Task: estimate the DFT-HSE06 result for iron incorporated on the aluminum sublattice in corundum (Al₂O₃) (charge +2, spin 3/2, about C3 symmetry, nucleus: O with 3 Al at 1.90 to 2.03 Å and 1 Fe at 1.91 Å, 1.91 Å from the atom with the most spin, mean of 3 alike).
Answer: isotropic ¹⁷O hyperfine coupling a -2.55 MHz, axial ¹⁷O hyperfine coupling b (A∥ = a + 2b) 4.37 MHz, quadrupole coupling eQVzz/h of ¹⁷O -5.70 MHz, field-gradient asymmetry η 0.53, net spin on the atom (in its Voronoi cell) -0.043 electrons and net p spin on the atom (in its PAW sphere) -0.042 electrons

Q: What does DFT-r2SCAN give for a pair made of an oxygen monovacancy and the hydrogen interstitial in wurtzite BeO (charge -1, atom: O with 4 Be at 1.58 to 1.70 Å, 2.0 Å from the defect)?
A: The Bader charge of O (ground state) is -1.72 e and the change in the Bader charge of O (from the perfect crystal) is 0.00 e.

Task: estimate the HISS result for interstitial H in non-crystalline In₂O₃ (180-atom sample no. 7) (remark: a learned potential made the glass; the activation energy is too high, to judge by measurements).
Answer: long-range migration barrier from the deepest site (charge +1) 1.25 eV

Q: What does ωB97M-V//r2SCAN+rVV10 give for the reaction O-H* + RuCpEt(CO)2 → O-RuEt(CO)2* + CpH (RuCpEt(CO)2 = dicarbonyl(cyclopentadienyl)(ethyl)ruthenium) at a full inhibitor layer of (dimethylamino)trimethylsilane (bound by SiMe3(NMe2) + H* → SiC3H9* + C2H7N; 2.8 per nm²), less one molecule per cell, on amorphous SiO2 with 4.1 OH per nm² (1.45 nm² cell) (remark: not checked against measurements; one patch of a glass that a learned potential made; the slab has a lower form)?
A: The transition-state energy (relative to the separated reactants) is 1.25 eV, the activation barrier (from the adsorbed state) is 2.02 eV, the shift of the transition-state energy by the inhibitor (inhibited less uninhibited surface, each at its best site) is 0.67 eV, the reaction energy (from the separated reactants to the adsorbed products) is 0.60 eV and the reaction energy (from the separated reactants to the separated products) is 1.63 eV.

Task: estimate the HSE06-D3//r2SCAN+rVV10 result for Si(OEt)4 adsorbed on Si(100)-(2×1), with one OH and one H on each dimer, and every OH on the same side of the row (coverage 0.85 per nm², intact) (remark: not checked against measurements).
Answer: adsorption energy (negative if bound) -1.01 eV

Q: What does r2SCAN+rVV10 give for t-HfO₂:Dy (P42/nmc) with 12.5% Dy on the cation sublattice and 3.12% charge-compensating V_O on the O sublattice (stress-free, one quasi-random Hf28Dy4O62 cell) (remark: not checked against measurements; the tetragonal cell is distorted, and is tetragonal only on average; the cell is held, and may deform if free)?
A: The mean optical permittivity is 4.65.

Task: estimate the r2SCAN+rVV10 result for the reaction [C6H6N]* + MoO2Cl2 → Cl* + [C6H6N]MoO2Cl at a full inhibitor layer of aniline (bound by aniline + OH* → C6H6N* + H2O; 2.7 per nm²) on a-TiO₂ slab with 4.1 surface OH per nm² (1.46 nm² cell) (remark: an unconfirmed saddle; one patch of a glass that a learned potential made).
Answer: Bader charge of the reacting Ti atom at the transition state 2.24 e, Bader charge of the reacting N atom at the transition state -1.28 e, Bader charge of the reacting Mo atom at the transition state 2.55 e and Bader charge of the reacting Cl atom at the transition state -0.56 e

Q: What does B2GP-PLYP-D3(BJ)//ωB97X-D3(BJ) give for the electron-induced dipolar dissociation of gaseous InF(NH₂) into F⁻ and In(NH₂)⁺ (remark: not checked against measurements)?
A: The thermochemical threshold energy at 0 K is 7.55 eV.

Q: What does DFT-HSE06 give for a pair made of aluminum incorporated on the zirconium sublattice and carbon incorporated on the oxygen sublattice in monoclinic ordered Hf₀.₅Zr₀.₅O₂ [Pc] (an ordered alloy, in its lowest form at each charge) (remark: not checked against measurements)?
A: The lowest principal value of the elastic dipole (positive if it expands the crystal) (charge +3, Fermi level at the valence band top) is 0.9 eV, the middle principal value of the elastic dipole (positive if it expands the crystal) (charge +3, Fermi level at the valence band top) is 6.0 eV and the highest principal value of the elastic dipole (positive if it expands the crystal) (charge +3, Fermi level at the valence band top) is 9.7 eV.

Q: What does B2GP-PLYP-D3(BJ)//ωB97X-D3(BJ) give for the WF₂ + F⁺ + 2e⁻ channel in the electron ionization of gas-phase WF₃ (remark: not checked against measurements; a ground state's spin is unsure)?
A: The thermochemical threshold energy at 0 K is 22.59 eV.

Task: estimate the transition-state theory on HSE06-D3(BJ)//r2SCAN+rVV10 result for the reaction O-H* + HfCl4 → O-HfCl3* + HCl at a full inhibitor layer of ethanol (bound by EtOH + OH* → C2H5O* + H2O; 5.9 per nm²), less one molecule per cell, on a-HfO₂ slab with 6.7 surface OH per nm² (1.19 nm² cell, gas at 10 Pa) (remark: not checked against measurements; one patch of a glass that a learned potential made; with estimated vibrations).
Answer: log10 of the net rate per site in s⁻¹, ignoring competing reactions (150 °C) -4.0, log10 of the net rate per site in s⁻¹, ignoring competing reactions (250 °C) -3.5 and log10 of the net rate per site in s⁻¹, ignoring competing reactions (350 °C) -3.1

Q: What does r2SCAN with a full core hole give for an O atom (neighbours Ga at 1.85 Å (which has 4 O), Zn at 1.89 Å (4 O), In at 2.10 Å (5 O)) in low-density a-InGaZnO₄ (ρ = 5.53 g/cm³) (defect-free, quenched sample 3, 1 eV broadening, energy scale calibrated to ZnO's measured peak) (remark: such values missed their lab check; a learned potential made the glass)?
A: The onset of the O K-edge absorption (where the cross-section reaches 0.25 Mb) is 532.17 eV, the centroid of the O K-edge absorption (over 528 to 548 eV) is 538.62 eV and the peak energy of the O K-edge absorption (the only peak) is 534.4 eV.

Task: estimate the PBE0-D3(BJ)//ωB97X-D3(BJ) result for the gas-phase dissociative ionization e⁻ + SnMe3(NCO) → SnMe2(NCO) + CH3⁺ + 2 e⁻ (remark: not checked against measurements).
Answer: thermochemical threshold energy at 0 K 12.85 eV

Task: estimate the r2SCAN+rVV10 result for perovskite CaTiO3 with 2 La for Ca and 2 Al for Ti in 8 formula units (one quasi-random cell, stress-free, space group P1, pseudocubic axes a ≤ b ≤ c) (remark: not checked against measurements; the perovskite cell's tilts and polarity may come from its cation order; includes local shifts around the defects).
Answer: mean polar displacement of Ti along a 0.010 Å, mean polar displacement of Ti along b 0.021 Å and mean polar displacement of Ti along c 0.032 Å

Q: What does HSE06 on r2SCAN+rVV10 geometries give for vacancy-compensated Fe-doped ZrO₂ in the antipolar Pbca structure, 6.25% Fe on cation sites, 1.56% V_O on O sites (stress-free, one quasi-random Zr30Fe2O63 cell) (remark: not checked against measurements)?
A: The calculated band gap (counting any defect levels) is 3.77 eV.

Task: estimate the DFT-r2SCAN result for an In atom (bonded to 5 O; 3.90 Å from the defect) at interstitial H (charge -1; as a hydroxyl; nearest metals Zn at 2.4 Å, Zn at 2.5 Å, Ga at 2.5 Å, Zn at 2.8 Å and In at 3.1 Å) in amorphous multicomponent oxide with In, Ga and Zn cations in a mole ratio of 1:3:2 (remark: such values missed their lab check, which had only other elements; a learned potential made the glass; metals trap two of the electrons, and in HSE06 such forms are almost never as stable as charge +1; includes a lasting rearrangement of the glass).
Answer: quadrupole coupling C_Q of ¹¹⁵In -246 MHz and field-gradient asymmetry η 0.52

Q: What does PBE0-D3(BJ)//ωB97X-D3(BJ) give for gaseous Co(NMe2)2 (name: bis(dimethylamido)cobalt) (remark: not checked against measurements)?
A: The vertical ionization energy is 6.78 eV and the adiabatic electron affinity is 0.96 eV.

Q: What does DFT-HSE06 give for Ag on C's site in C [Fd-3m] (in its lowest form at each charge) (remark: the spin is unsure)?
A: The change in formation energy at a hydrostatic volume change of -1.5% (charge -1, Fermi level at the valence band top) is 631 meV, the change in formation energy at a hydrostatic volume change of +1.5% (charge -1, Fermi level at the valence band top) is -617 meV, the change in formation energy at -2% biaxial strain in the (001) plane in the most favourable orientation (charge -1, Fermi level at the valence band top) is 1140 meV, the change in formation energy at +2% biaxial strain in the (001) plane in the most favourable orientation (charge -1, Fermi level at the valence band top) is -1822 meV and the change in formation energy at -1% strain under uniaxial stress along [110] in the most favourable orientation (charge -1, Fermi level at the valence band top) is 261 meV.

Q: What does r2SCAN (VASP) give for nitrogen at a substitutional arsenic site at the extrinsic stacking fault on the (111) plane in cubic GaAs [F-43m] (charge 0) (remark: not checked against measurements)?
A: The segregation energy (on the site nearest the fault plane, negative if bound) is 0.020 eV, the segregation energy (on the lowest site near the fault, negative if bound) is 0.011 eV and the change in the fault energy per 1% of sites (of the As sites, estimated for a dilute random solution) is -0.7 mJ/m².

Q: What does ωB97M-V//ωB97X-D3(BJ) give for the gas-phase dissociation InH2(hmds)⁻ → InH(hmds)⁻ + H (hmds: bis(trimethylsilyl)amido) (remark: not checked against measurements)?
A: The dissociation energy at 0 K is 1.85 eV.

Task: estimate the DFT-PBEsol result for a single Ru adatom on Ru(10-10) (remark: the same calculation in r2SCAN+rVV10 missed its lab check on metal adatoms; functionals disagree on its spin).
Answer: adsorption energy from the free atom (negative if bound) -6.855 eV

Task: estimate the transition-state theory on optB88-vdW//r2SCAN+rVV10 result for the reaction N-[C3H7Cl2Si]* + HfCl4 → N-HfCl3* + [C3H7Cl2Si]Cl at a full inhibitor layer of trichloro(propyl)silane (bound by Si(nPr)Cl3 + H* → SiC3H7Cl2* + HCl; 2.6 per nm²), less one molecule per cell, on a-Si₃N₄ slab terminated by NH₂ (4.3 nm⁻²) and NH (4.3 nm⁻²) (1.16 nm² cell, gas at 10 Pa) (remark: not checked against measurements; an unconfirmed saddle; its edge-sharing tetrahedra may be unusually reactive; one patch of a glass that a learned potential made; the slab has a lower form; with estimated vibrations).
Answer: Arrhenius activation energy of the reaction from the adsorbed state (250 °C) 1.67 eV, log10 of the rate constant of the reaction from the adsorbed state in s⁻¹ (250 °C) -3.0, log10 of the reverse rate constant in s⁻¹ (250 °C) 0.8 and log10 of the reaction probability per collision (250 °C) -15.5

Task: estimate the r2SCAN with HSE06 band edges result for the fluorine interstitial in α-TeO₂ (remark: a lower state may be missing).
Answer: highest stable charge 1 e and lowest stable charge -1 e

Task: estimate the optB88-vdW on rev-vdW-DF2 geometries result for an ordered monolayer of the alcohol C8H18O (R-OH → RO* + ½ H2, R = octyl) on bare Co(0001) (3.81 molecules per nm², 1 per cell) (remark: this kind of calculation missed its lab check; such changes were mostly too negative; noisy by about 0.05 eV).
Answer: change in work function on coating -1.80 eV